Al2PSb (R3m)
functional: PW91
computed direct band gap: 0.334 eV

KCsClI (No. 123), 1 GPa
functional: HSE06@PBE
computed direct band gap: 5.011 eV

In8Te3Se3S2 (No. 156)
functional: optB88-vdW
remark: doubtful: the gap is so narrow that the bands may be crossed or inverted
computed direct band gap: 0.124 eV

zinc blende magnesium selenide
functional: RPBE
computed direct band gap: 2.865 eV
experiment: band gap = 4.05 eV (zinc blende, 300 K)